We ran r2SCAN meta-GGA on orthorhombic GdRhIn2 (space group Cmcm) and found that its nearest neighbours (Rh–In) is 2.76 Å and its nearest neighbours (Gd–Rh) is 2.85 Å.
We ran r2SCAN meta-GGA on monoclinic Ce2EuSi2S8 (space group Cc) and found that its nearest neighbours (Si–S) is 2.10 Å, its nearest neighbours (Ce–S) is 2.83 Å and its nearest neighbours (Eu–S) is 2.90 Å.
When hexagonal Ag5In (space group P-62m) is calculated with r2SCAN meta-GGA, the nearest neighbours (Ag–Ag) is 2.92 Å and the nearest neighbours (Ag–In) is 2.93 Å.
We ran r2SCAN meta-GGA on monoclinic Ti8GeBi2 (space group C2/m) and found that its nearest neighbours (Ti–Ge) is 2.66 Å, its nearest neighbours (Ti–Ti) is 2.69 Å and its nearest neighbours (Ti–Bi) is 2.84 Å.
We ran r2SCAN meta-GGA on orthorhombic MgNi2In2 (space group Pmmn) and found that its nearest neighbours (Ni–In) is 2.59 Å and its nearest neighbours (Mg–Ni) is 2.61 Å.
When monoclinic NiCu3Ga2 (space group C2/m) is calculated with r2SCAN meta-GGA, the nearest neighbours (Ni–Ga) is 2.47 Å and the nearest neighbours (Cu–Ga) is 2.48 Å.
When Sc2AlN (space group C2/c) is calculated with r2SCAN meta-GGA, the nearest neighbours (Sc–N) is 2.19 Å and the nearest neighbours (Al–Al) is 2.87 Å.
When Cs3Hg2F9 (space group P-3m1) is calculated with r2SCAN meta-GGA, the nearest neighbours (Hg–F) is 2.12 Å and the nearest neighbours (Cs–F) is 3.11 Å.
We ran r2SCAN meta-GGA on cubic MgVRhIr (space group F-43m) and found that its nearest neighbours (Mg–Ir) is 2.63 Å, its nearest neighbours (Mg–Rh) is 2.63 Å and its nearest neighbours (V–Rh) is 2.63 Å.
We ran r2SCAN meta-GGA on rhombohedral Cs2LiCu3F12 (space group R-3m) and found that its nearest neighbours (Cu–F) is 1.84 Å, its nearest neighbours (Li–F) is 2.03 Å and its nearest neighbours (Cs–F) is 3.03 Å.
We ran r2SCAN meta-GGA on Co2Rh3Pd (space group Cmcm) and found that its nearest neighbours (Co–Rh) is 2.54 Å and its nearest neighbours (Co–Pd) is 2.65 Å.
When triclinic C15H17N3O (space group P-1) is calculated with r2SCAN+rVV10, the nearest neighbours (H–N) is 1.02 Å, the nearest neighbours (C–H) is 1.08 Å, the nearest neighbours (C–O) is 1.24 Å, the nearest neighbours (C–N) is 1.36 Å and the nearest neighbours (C–C) is 1.38 Å.
We ran r2SCAN meta-GGA on tetragonal MgNb4Ru5 (space group P4/mmm) and found that its nearest neighbours (Nb–Ru) is 2.63 Å and its nearest neighbours (Mg–Ru) is 2.80 Å.
We ran r2SCAN+rVV10 on Tl6Te3S (space group C2/m) and found that its nearest neighbours (Tl–S) is 2.83 Å and its nearest neighbours (Te–Te) is 3.00 Å.
We ran r2SCAN meta-GGA on Ni3Cu2Ge2 (space group R-3m) and found that its nearest neighbours (Ni–Ge) is 2.29 Å and its nearest neighbours (Ni–Cu) is 2.52 Å.
When tetragonal Zr2Zn2In (space group P4/mbm) is calculated with r2SCAN meta-GGA, the nearest neighbours (Zn–Zn) is 2.47 Å, the nearest neighbours (Zr–Zn) is 2.75 Å and the nearest neighbours (Zn–In) is 2.95 Å.
When monoclinic LaY2ZrN4 (space group P2/m) is calculated with r2SCAN meta-GGA, the nearest neighbours (Zr–N) is 2.32 Å, the nearest neighbours (Y–N) is 2.40 Å and the nearest neighbours (La–N) is 2.51 Å.
We ran r2SCAN meta-GGA on cubic Lu4Ru7Ge6 (space group Im-3m) and found that its nearest neighbours (Ru–Ge) is 2.57 Å and its nearest neighbours (Lu–Ru) is 2.91 Å.
When C5H7O2Tl (space group Iba2) is calculated with r2SCAN+rVV10, the nearest neighbours (H–C) is 1.08 Å, the nearest neighbours (C–O) is 1.26 Å and the nearest neighbours (Tl–O) is 2.52 Å.
We ran r2SCAN+U on Ba2Cu3F10 (space group C2/m) and found that its nearest neighbours (Cu–F) is 1.84 Å and its nearest neighbours (Ba–F) is 2.59 Å.
We ran r2SCAN meta-GGA on rhombohedral LaYMg2Ni8 (space group R3m) and found that its nearest neighbours (Ni–Ni) is 2.43 Å, its nearest neighbours (Mg–Ni) is 2.83 Å, its nearest neighbours (Y–Ni) is 2.87 Å and its nearest neighbours (La–Ni) is 2.91 Å.
We ran r2SCAN meta-GGA on monoclinic BaCu3Zn (space group P2_1/m) and found that its nearest neighbours (Cu–Zn) is 2.41 Å, its nearest neighbours (Cu–Cu) is 2.43 Å and its nearest neighbours (Ba–Cu) is 3.35 Å.
We ran r2SCAN+rVV10 on triclinic USe2O7 (space group P-1) and found that its nearest neighbours (Se–O) is 1.66 Å and its nearest neighbours (U–O) is 1.78 Å.
We ran r2SCAN meta-GGA on orthorhombic Ba3Zn8Al3 (space group Immm) and found that its nearest neighbours (Zn–Zn) is 2.57 Å, its nearest neighbours (Zn–Al) is 2.64 Å and its nearest neighbours (Ba–Zn) is 3.36 Å.
We ran r2SCAN+rVV10 on Tl2CeI4Br2 (space group C2/m) and found that its nearest neighbours (Ce–Br) is 2.76 Å, its nearest neighbours (Ce–I) is 3.01 Å and its nearest neighbours (Tl–Br) is 3.36 Å.
We ran r2SCAN+rVV10 on orthorhombic Cs3Zn(NO3)I4 (space group Pnma) and found that its nearest neighbours (N–O) is 1.25 Å, its nearest neighbours (Zn–I) is 2.60 Å and its nearest neighbours (Cs–O) is 2.99 Å.
We ran r2SCAN meta-GGA on orthorhombic NbFePd4 (space group Cmmm) and found that its nearest neighbours (Nb–Pd) is 2.68 Å and its nearest neighbours (Fe–Pd) is 2.69 Å.
When Ag3MnBr6Cl2 (space group C2/m) is calculated with r2SCAN+U+rVV10, the nearest neighbours (Ag–Cl) is 2.41 Å, the nearest neighbours (Ag–Br) is 2.62 Å and the nearest neighbours (Mn–Br) is 2.64 Å.
We ran r2SCAN meta-GGA on monoclinic La3Co3Au (space group P2_1/m) and found that its nearest neighbours (Co–Co) is 2.39 Å, its nearest neighbours (La–Co) is 2.88 Å and its nearest neighbours (La–Au) is 3.18 Å.
We ran r2SCAN+rVV10 on orthorhombic KBaI2Br (space group Cmcm) and found that its nearest neighbours (Ba–Br) is 3.18 Å, its nearest neighbours (K–Br) is 3.29 Å and its nearest neighbours (Ba–I) is 3.43 Å.
We ran r2SCAN+rVV10 on orthorhombic SrAl2Po4 (space group Cccm) and found that its nearest neighbours (Al–Po) is 2.72 Å and its nearest neighbours (Sr–Po) is 3.55 Å.
We ran r2SCAN+rVV10 on rhombohedral PbSn2Br6 (space group R-3m) and found that its nearest neighbours (Sn–Br) is 3.00 Å and its nearest neighbours (Pb–Br) is 3.03 Å.